crystal  symmetry  case  functional  remark  result
elementary step Al(CH3CH(CH2)CH3)3Cl* + Ta(CH3)3Cl* → Al(CH3CH(CH2)CH3)2Cl* + Ta(CH3CH(CH2)CH3)(CH3)3Cl* on the Al termination of Al3Ta(110)  -  -  harmonic transition-state theory on r2SCAN+rVV10//rev-vdW-DF2  the same calculation in rev-vdW-DF2 missed its lab check on barriers  log10 of the forward reaction rate per site in s⁻¹ at unit coverages and 200 °C -16.0; log10 of the forward reaction rate per site in s⁻¹ at unit coverages and 300 °C -11.2; log10 of the forward reaction rate per site in s⁻¹ at unit coverages and 400 °C -7.8
diamond cubic Si  Fd-3m  Gd on Si's site  r2SCAN with HSE06 band edges  not converged with the cell's size; a charge may not be stable; this method missed its lab check; 4f levels left out  (+1/0) defect level above the top of the valence band 0.52 eV; (+1/0) defect level below the bottom of the conduction band 0.62 eV; (0/−1) defect level above the top of the valence band 0.72 eV; (0/−1) defect level below the bottom of the conduction band 0.42 eV
underdense amorphous InGaZnO4 of density 4.75 g/cm³  -  In atom (neighbours O at 2.05, 2.12, 2.13 and 2.42 Å; nearest metal Zn at 2.83 Å; 2.08 Å from the defect) with the most spin in its sphere at an O vacancy (charge +1; the missing O was bonded to 1 In, 1 Ga and 1 Zn; nearest metals Zn at 1.9 Å, In at 2.1 Å, Ga at 2.1 Å, Ga at 3.1 Å and Zn at 3.7 Å)  HSE06 on r2SCAN geometries  not checked against measurements; a learned potential made the glass; this method's Ga and In couplings were 30 to 70% too small in two measured radicals; the isotropic part lacks core polarization; this form is never the stable one in HSE06  Fermi contact term for ¹¹⁵In 4990 MHz; principal ¹¹⁵In hyperfine coupling constant of least magnitude 4888 MHz; intermediate-magnitude principal value of the ¹¹⁵In hyperfine tensor 4892 MHz; largest-magnitude principal value of the ¹¹⁵In hyperfine tensor 5191 MHz
Cl replacing Ni at a (110) twin boundary in NiSi (MnP-type)  -  with 1.47 solute atoms per square nanometre  r²SCAN  not checked against measurements  minimum E_seg with respect to an equivalent bulk NiSi site (negative if bound) -1.18 eV
single Ca atom on freestanding pristine monolayer 1T-HfS2  -  -  HSE06+rVV10 on r2SCAN+rVV10 geometries  the same calculation in r2SCAN+rVV10 missed its lab check  binding energy at the global-minimum site with respect to the free atom, positive if bound 3.24 eV
reaction of HF with Ga(OH)2(H2O)–SbH2 (model compound for GaSb) that cleaves the Ga–Sb linkage in aqueous solution  -  3 additional explicit H₂O, etchant at 1 mol L⁻¹, alternative pathway (direct, no adduct) rather than the lowest found  ωB97M-V/SMD//B3LYP-D4  this method missed its lab check; the metal has fewer neighbors than in many solids, so may react far more easily than its film; the metal may hold too few waters; ωB97M-V's barriers on metals are below measured ones  Gibbs free energy barrier at 25 °C (largest rise from the reactants or any preceding minimum) 126.6 kJ/mol
Si0.5Ge0.5(100)(2×1) with one H per dimer atom  -  etch step (*Si)2(*SiH)GeH + H2O(g) → (*Si)2GeH(OH) + *SiH2 (H2O breaking the Ge-Si dimer bond), bonded neighbors of one Ge in the initial state: H (1.54 Å), Si (2.40 Å), Si (2.41 Å), Si (2.44 Å), lateral cell area 1.22 nm²  ωB97M-V//r2SCAN+rVV10  not checked against measurements; one random arrangement of the alloy  adsorption energy of the reactant in the initial state, negative when bound -0.27 eV; reaction energy with the separated reactants as the zero of energy -0.05 eV
cleavage of the Si–O bond by aqueous HF2⁻ in the Si(OH)F2-OSiH3 cluster model of SiO2  -  explicit solvation by 2 further H2O, 1 mol dm⁻³ etchant, by an associative mechanism  ωB97M-V/C-PCM//B3LYP-D4  this method missed its lab check  ΔG of the reactant complex vs. separated reactants (25 °C) 14.2 kJ/mol; G_rel of the 1st TS (forming Si–F bond, 25 °C, zero at separated reactants) 16.3 kJ/mol; free-energy difference at 25 °C (first intermediate, an adduct, minus separated reactants) -7.7 kJ/mol; ΔG(isolated reactants → TS2) at 25 °C (Si-F formation and 3 H transfers in TS2) 31.5 kJ/mol; relative Gibbs energy of the adduct INT2 (25 °C, separated reactants as zero) -23.9 kJ/mol; ΔG(TS3, 3 H transfers) vs. separated reactants at 25 °C 19.9 kJ/mol
amorphous Al2O3 film surface carrying 7.2 fluorine atoms per nm²  -  reaction AlI3* → Al vacancy + AlI3(g) at a top Al atom (originally bonded to 2 O and 2 F), simulation cell with a 1.11 nm² cross-section parallel to the surface  HSE06-D3(BJ)//r2SCAN+rVV10  not checked against measurements; a state may be metastable; one patch of a glass that a learned potential made; the surface is metastable, as it has a lower form  desorption energy of the etching product 2.33 eV
bare Mo(110) surface  -  ordered monolayer of the amine C6H7N (R-NH2 → RNH2*, R = phenyl), 2-molecule cell, 4.77 molecules/nm²  BEEF-vdW on rev-vdW-DF2 geometries  not checked against measurements  grafting energy per molecule from the vapour onto the ungrafted surface (favourable when negative) -0.61 eV; substrate work function before coating 4.80 eV
Ga2O3 (amorphous)  -  O atom (bonded to 3 Ga at 1.86 to 1.91 Å), defect-free, melt-quenched sample 3  HSE06 on r2SCAN geometries  such values missed their lab check; a learned potential made the glass  oxygen-17 quadrupolar coupling C_Q 6.53 MHz
monoclinic-phase HfO2(-111) without adsorbates  -  one impact of a neutral 25 eV Ar atom, incident along the normal, aimed at a point 0.1 Å from the middle of the widest gap between the top atoms, on a line that passes 0.30 Å from O 2.0 Å below the top and 1.78 Å from Hf 1.5 Å below the top, slab at 0 K, depths below the host's highest atom, negative above it  r2SCAN molecular dynamics  one trajectory, not a mean  potential energy change at 35.3 fs 15.48 eV; potential energy change at 55.5 fs 12.74 eV; potential energy change at 68 fs 11.82 eV; potential energy change at 80.2 fs 12.63 eV; potential energy change at 102.2 fs 11.97 eV; potential energy change at 113 fs 11.74 eV
gas-phase dissociative ionization e⁻ + SiMe2Ph → SiMe2 + Ph⁺ + 2 e⁻  -  -  r2SCAN-D4//ωB97X-D3(BJ)  not checked against measurements  minimum energy thermochemically required for the reaction at 0 K 11.53 eV
loss of one I atom from adsorbed SiI3N(CH3)2 to the surface, forming SiI2N(CH3)2* and I*, on Si-terminated TaSi2(10-12)  -  -  rev-vdW-DF2  this method missed its lab check  E_TS − E_IS, with the adsorbed reactant as initial state 0.09 eV; apparent activation barrier, referenced to the gas-phase reactant -0.86 eV
Ni-for-Se substitution in a freestanding 2H-phase WSe2 monolayer  -  -  r2SCAN+rVV10  such values missed their lab check  (0/−1) defect level above the top of the valence band 1.60 eV; (0/−1) defect level below the bottom of the conduction band 0.10 eV; (0/-1) charge transition level relative to the vacuum level -3.74 eV
CpH adsorbed on Ru(0001), with a quarter layer of O in hcp hollows (2×2)  -  molecular adsorption, coverage 0.99 nm⁻²  r2SCAN+rVV10  a bond of the surface opens  Bader net charge on the adsorbed molecule or its fragments 0.26 e; ΔΦ -0.91 eV